crystal  space group  system  theory  result
Co2Ga3  P-3m1  -  LDA  calculated band gap 0.00 eV
AgCuAl2Te4  I-4  -  PBEsol, with HSE06's band energies  weighted electron mobility 91 cm²/(V s); electron mobility along c, where the crystal is tetragonal, trigonal or hexagonal 1600 cm²/(V s)
Al7Fe9O24  P1  gap: HSE06, wavelength: 193, period: 100, width: 30, height: 150  Meep, on r²SCAN+U with the gap of HSE06  wire-grid extinction ratio at 193 nm 20.4 dB; wire-grid transmittance at 193 nm 35 %
GaTi3Zn2  Cmmm  (001) slab  PBEsol  surface energy 2.17 J/m2
Tb2SnSe4  P2/m  -  HSE06  volume 29.3 Å³/atom
CsErSe2  R-3m  -  r²SCAN+rVV10  volume 31.3 Å³/atom
Sn2SeS  P21/m  -  r²SCAN+rVV10  volume 25.9 Å³/atom
Ba3ZnAl4  P63mc  -  r²SCAN  net moment 0.00 μB/atom
RuSi2  Cmce  -  G0W0 with spin-orbit coupling  calculated band gap 1.02 eV
InKSe2  I-42d  -  r²SCAN  net moment 0.00 μB/atom
B2Fe5Si  I4/mcm  -  r²SCAN+DMFT at 600 K with a fixed double counting, paramagnetic, from the conductivity under 0.5 eV  plasma energy of the conductivity under 0.5 eV by DMFT 4.07 eV
CuHg2GaS4  I-42m  temperature: 300  Boltzmann equation in r²SCAN  mean lattice thermal conductivity in r2SCAN at 300 K 1.1 W/(m K); lattice thermal conductivity in its worst direction at 300 K by the Boltzmann equation in r2SCAN 0.73 W/(m K); ratio of the best direction's lattice thermal conductivity to the worst's at 300 K by the Boltzmann equation in r2SCAN 1.87; mean width of the phonons, as a share of their frequency, at 300 K by the Boltzmann equation in r2SCAN 5.07 %; share of the lattice thermal conductivity that is tunnelling between modes at 300 K by the Boltzmann equation in r2SCAN 12.34 %
B2Mg3Rh4  Cmmm  -  r²SCAN  shear modulus 68 GPa; Young's modulus 174 GPa
GeInPt  P4/nmm  -  r²SCAN  calculated band gap 0.00 eV
CdHo2Te4  Fd-3m  temperature: 300  Boltzmann equation in the hybrid HSE06  mean lattice thermal conductivity at 300 K by the Boltzmann equation in HSE06 2.08 W/(m K); lattice thermal conductivity in its worst direction at 300 K by the Boltzmann equation in HSE06 2.08 W/(m K); ratio of the best direction's lattice thermal conductivity to the worst's at 300 K by the Boltzmann equation in HSE06 1.00; mean width of the phonons, as a share of their frequency, at 300 K by the Boltzmann equation in HSE06 2.02 %
CuTeY2  Cmcm  -  r²SCAN  bulk modulus 66 GPa